Calculations on RbBr2F (Cmcm) with r2SCAN+rVV10 yield a ρ of 3.85 g/cm3, a formation energy with respect to competing phases of 3 meV per atom and a cohesive energy per atom of 2.65 eV/atom.